## bare wurtzite ZnO(10-10), ordered monolayer of the sulfonic acid C18H38O3S (R-SO3H → RSO3* + H*, R = octadecyl, H* on a surface anion), 3.98 molecules per nm², 2 per cell
optB88-vdW on rev-vdW-DF2 geometries results
remark: not checked against measurements
reaction energy per molecule (from the uncoated surface and the gas, negative if favourable): -4.77 eV